Calculated properties

[Ga(C$_6$H$_5$O$_7$)(OH)(H$_2$O)$_2$]− in water, octahedral, singlet, ligand bound by 1 alcohol O and 2 carboxyl O, protonated at carboxyl O; ligand, in any protonation state: citrate | ωB97M-V/SMD//B3LYP-D4 with no outer waters | Wiberg bond order from Ga to the ligand's alcohol O: 0.47 | smallest Ga–O_carboxyl WBI: 0.39 | Ga–O(ligand carboxyl) Wiberg bond order (max.): 0.41 | Wiberg index for the gallium–hydroxide bond: 0.63 | lowest Ga–O(H2O) WBI: 0.31 | maximum gallium–water bond order (Wiberg): 0.33